- Ga6NiEu in P4/mmm: LDA (VWN) calculated band gap 0.00 eV
- AlCuAgNi in Pmmm: hybrid DFT (HSE06) calculated band gap 0.00 eV